First-principles data

[HSE06-D3(BJ)//r2SCAN+rVV10] amorphous HfO2 film surface with an areal OH density of 6.7/nm², tetrakis(dimethylamido)hafnium adsorbed on a full inhibitor layer of 1-hexyne (bound by BuCCH + OH* → C6H9* + H2O; 5.0 per nm²), surface cell area 1.19 nm² (remark: not checked against measurements; one patch of a glass that a learned potential made): E_ads of the molecule (negative = bound) = -0.78 eV